Computed values

Q: What does r²SCAN+rVV10 give for the band of the O-H stretch of hydrogen-bonded OH bonded to Si (mixed with the antisymmetric C-H stretch of CH3 bonded to N; C-H stretch of CH3 bonded to N; the lower in wavenumber of 2 such; one mode per cell) at the reacting site before the step O-Mo(NMe2)3* → O-MoH(NMe2)2* + MeN=CH2 (earlier: Mo(NMe2)4 binds at O-H and loses NMe2 as HNMe2) on OH-terminated α-cristobalite SiO2(101) with 4.9 single Si-OH groups per nm² (slab model with a cell area of 1.6 nm²)?
A: The average bond length for the stretching mode is 0.999 Å, the Cartesian harmonic force constant k coupling the two atoms along their bond is 32.6 eV/Å², the relative weight of the specified vibration in the band is 57 % and the hydrogen-bonded H···N separation is 1.76 Å.